DFT results

TASK gives AlGa₂N₃ (Cc) an electron effective mass of 0.24 m0.

PBE+D3(BJ) predicts that CsRbSnBr₆ (F4̄3m) has an electron effective mass of 0.33 m0.

r²SCAN+rVV10 predicts that PbSrHfSnO6 (Pmmm) has an electron effective mass of 0.52 m0.

PBEsol predicts that Ga₄AlP₅ (I4̄) has an electron effective mass of 0.32 m0.

PBE predicts that K₂TaNbO₆ (R3m) ((0001) in-plane biaxial strain of +4.5%) has an electron effective mass of 1.67 m0.

PBE gives orthorhombic CrVO₄ (remark: not the ground state) an electron effective mass of 2.04 m0.

PBEsol gives příbramite (CuSbSe2) (Pnma) (+3% biaxial strain in the (001) plane, other dimensions held) an electron effective mass of 0.32 m0.

mBJ gives CsLuTi2O6 (Amm2) (at 6 GPa) an electron effective mass of 1.73 m0.

PBEsol gives CuPt-ordered InGaP₂ (R3m) ((0001) in-plane biaxial strain of +1.5%) an electron effective mass of 0.08 m0. Experiment gives InGaP2 (partially ordered, R3m) an electron mass of 0.08 m_e (film, from linear shift of interface free-electron to acceptor line in GaAs/InGaP2 heterostructure, magneto-photoluminescence).

rev-vdW-DF2 predicts that Hf₂ZrTiO₈ (C222) ((001) in-plane biaxial strain of +3%) (remark: doubtful) has an electron effective mass of 0.96 m0.

PBEsol predicts that scheelite SrWO₄ (I4₁/a) has an electron effective mass of 2.92 m0.

PBEsol gives Mg₄GeSiO₈ (P3m1) (under biaxial strain of +2.25% in the (101̄0) plane, other dimensions fixed) an electron effective mass of 0.39 m0.

PBEsol predicts that MgZn₅O₆ (C222) (under uniaxial strain of -1.5% in the [001] direction) has an electron effective mass of 0.18 m0.

PBEsol gives Ti₂SiO₆ (C2) (under uniaxial strain of -2% in the [001] direction) (remark: doubtful) an electron effective mass of 1.78 m0.

LDA gives Sc₅In₂N₇ (R3̄m) (remark: doubtful: the gap is so narrow that the bands may be inverted) an electron effective mass of 0.32 m0.

PBE predicts that Cu2AlGaO4 (P-3m1) has an electron effective mass of 0.52 m0.

PBEsol predicts that wurtzite AlSb (P63mc) (-3% biaxial strain in the (0001) plane) has an electron effective mass of 0.28 m0. In experiments on unstrained AlSb (F-43m), the electron mass is 0.3 m_e (approximate).

mBJ gives SnSiO₄ (F4̄3m) an electron effective mass of 0.56 m0.

GLLB-SC predicts that HfTiO4 (P21/m) (at 1.5 GPa) (remark: doubtful) has an electron effective mass of 3.52 m0.

LDA gives ZrTiO₄ (Pmmn) an electron effective mass of 0.86 m0.

r2SCAN predicts that SrIn₂Se₄ (Cccm) has an electron effective mass of 0.23 m0.

PBE predicts that a sheet of Sn5S9Se (+3% biaxial strain in its plane) (remark: doubtful) has an electron effective mass of 0.39 m0.

r2SCAN gives Te-I ((0001) in-plane biaxial strain of -2%) an electron effective mass of 0.08 m0. When unstrained Te (P3121) is measured, the electron mass is 0.08 m_e (density-of-states).

PBE gives a two-dimensional (2D) nanosheet of Sn₄SeS₇ an electron effective mass of 0.37 m0.